Computed values

According to PBEsol, CdScSbS (space group R3m) has a cell volume per atom of 29 Å³/atom.